H-terminated Ge(100)-(2×1) with one H per dimer atom, reaction Ge-H* + ZrCp(NMe2)3 → Ge-NMe2* + ZrH(C5H5)(NMe2)2 (ligand's swap with surface hydrogen), 1.28 nm² surface cell by ωB97M-V//r2SCAN+rVV10 (remark: not checked against measurements) -> adsorption energy before reaction (negative if bound) -0.78 eV, energy of the separated products relative to the separated reactants 0.65 eV, reaction energy ΔE, separated reactants → adsorbed products (before desorption) -0.04 eV, energy cost of desorbing the gaseous product from the surface 0.69 eV